DFT results

In-Ga-O in the amorphous phase (In:Ga at. ratio 2:1), 48 In atoms, no defects, quench #8; r²SCAN (remark: not checked against measurements; a learned potential made the glass); mean In 1s core-level binding-energy shift in the initial-state approximation for the 14 sites bonded to 5 O, with respect to the mean of all In sites: 0.01 eV; mean In 1s core-level binding-energy shift in the initial-state approximation for the 30 sites bonded to 6 O, with respect to the mean of all In sites: 0.00 eV; mean In 1s core-level binding-energy shift in the initial-state approximation for the 4 sites bonded to 7 O, with respect to the mean of all In sites: -0.03 eV